DFT results

Calculations on the reaction Ru(tmm)(CO)3 → Ru(tmm)(CO)2* + CO (Ru(tmm)(CO)3 = tricarbonyl(trimethylenemethane)ruthenium) at a full inhibitor layer of 3-hexyne (bound by hexyne + H* → C6H11*; 2.8 per nm²) on Cu2O(100) with 5.6×10¹⁴ cm⁻² bridging OH (copper native oxide model) (1.43 nm² cell) with HSE06-D3(BJ)//r2SCAN+rVV10 (remark: not checked against measurements; a higher saddle may lie on the way; an unconfirmed saddle) yield a transition-state energy relative to the separated reactants of 2.31 eV, an energy barrier with respect to the adsorbed state of 2.80 eV and a ΔETS = ETS(with inhibitor) − ETS(without inhibitor), best site on each surface of 1.28 eV.
With harmonic transition-state theory on RPBE//rev-vdW-DF2, we obtain for the reaction Rh(hfac)* + O* → Rh* + CF3C(O)2CHC(CF3)O* on Rh(211) (hfac: hexafluoroacetylacetonate) a log10(kf/s⁻¹) at 200 °C, per site at unit coverages of -7.6, a log10(kf/s⁻¹) at 300 °C, per site at unit coverages of -4.0, a log10(kf/s⁻¹) at 400 °C, per site at unit coverages of -1.5 and a log10 of the backward rate constant in site⁻¹ s⁻¹ at 300 °C and unit coverages of 10.7.
Calculations on adsorbed Cl* on the (111) facet of Cu (#225) (unreconstructed, with the B step (close-packed, with a triangular microfacet), on the vicinal (332) surface with terraces 11.7 Å wide, one Cl per 7.6 Å of step, with Cl in the terrace's middle, in an hcp hollow, bonded to 3 Cu of the terrace) with PBEsol (remark: not checked against measurements) yield an energy relative to the most stable terrace site of 0.00 eV.
Calculations on interstitial C in ZB AsGa (charge 0, spin 1, about Cs symmetry, nucleus: Ga with 1 C at 1.97 Å and 3 As at 2.43 to 2.54 Å, 1.97 Å from the atom with the most spin, the lower in isotropic coupling's size of 2 such) with r2SCAN on HSE06 geometries yield an atomic spin population (Voronoi partitioning) of 0.019 electrons.
Calculations on gaseous Ga(nPr)3 with PBE0-D3(BJ) yield a central-atom-to-ligand Ga-C distance of 1.978 Å, a q(Ga) of the central atom, IAO of 0.84 e and a q_Bader(Ga), central atom of 1.28 e.
Calculations on a single gas-phase pair of neutral Zr and Pt atoms (lowest electronic state found, classical scattering by the repulsive part of the potential, Pt striking Zr at rest, by laboratory energy) with scalar-relativistic r2SCAN (remark: not checked against measurements) yield a Sn(E = 314 eV) of 670 eV Å², a Sn(E = 942 eV) of 1360 eV Å², a Sn(E = 3139 eV) of 2680 eV Å² and a Sn(E = 9416 eV) of 4470 eV Å².
Calculations on H at the asymmetric 70° grain boundary (10 -6 -4 1)/(8 -6 -2 -9) in hcp Ru (lowest arrangement found, 3.97 solute atoms per nm²) with r²SCAN yield a shortest H–Ru interatomic distance of 1.78 Å, an average Bader partial charge on solute hydrogen atoms of -0.21 e and a mean Voronoi volume V_Vor per H impurity atom of 10.0 Å3.
Calculations on an In atom (neighbours O at 2.07, 2.12, 2.18 and 2.34 Å; nearest metal Ga at 3.28 Å; 2.12 Å from the defect) with the most spin in its sphere at an O vacancy holding one H (charge 0; as H on metal; the missing O was bonded to 4 In; nearest metals In at 2.1 Å, In at 2.2 Å, In at 2.6 Å, In at 2.7 Å and Ga at 3.6 Å) in InGaZnO4 (amorphous, low density, 5.53 g/cm³) with HSE06 on r2SCAN geometries (remark: not checked against measurements; a learned potential made the glass; this method's Ga and In couplings were 30 to 70% too small in two measured radicals; the isotropic part lacks core polarization; this form is never the stable one in HSE06) yield a ¹¹⁵In isotropic hyperfine coupling constant of 2871 MHz, a principal ¹¹⁵In hyperfine coupling constant of least magnitude of 2776 MHz, a ¹¹⁵In HFCC (intermediate-magnitude principal component) of 2779 MHz and an A_max(¹¹⁵In) (hyperfine principal value of largest magnitude) of 3056 MHz.